Mn4Fe3Ga2(001) [P-1] was studied in r²SCAN, where its surface energy equals 1.8 J/m2.